DFT results

DFT-r2SCAN run on Sn2Ni3Se2 (space group R-3m) finished: V_zz(Ni) = 1.30 ×10²¹ V/m², asymmetry parameter of the electric field gradient at Ni = 0.19, magnitude of e²qQ/h at the Ni site = 5.08 MHz, maximum nickel nuclear quadrupole resonance (NQR) frequency = 2.56 MHz, V_zz(Se) = -0.38 ×10²¹ V/m², asymmetry parameter of the electric field gradient at Se = 0.00
r2SCAN+rVV10 run on BiClF2 (space group Cmcm) finished: V_zz(Bi) = 7.64 ×10²¹ V/m², asymmetry parameter of the electric field gradient at Bi = 0.60, magnitude of e²qQ/h at the Bi site = 77.9 MHz, maximum bismuth nuclear quadrupole resonance (NQR) frequency = 12.6 MHz, V_zz(Cl) = -11.4 ×10²¹ V/m², asymmetry parameter of the electric field gradient at Cl = 0.59